4H-SiC (P63mc), Rh on C's site, 4H polytype, quasi-cubic (k) C site, charge -1, Rh relaxed off the site
functional: DFT (PBEsol)
remark: from a small supercell, whose images affect the defect strongly
minimum principal value of the onsite force-constant tensor Φii of the rhodium atom: 18.5 eV/Å²
middle eigenvalue of the on-site force-constant matrix of Rh: 19.2 eV/Å²
on-site spring constant k_max of rhodium in the direction of greatest stiffness: 27.3 eV/Å²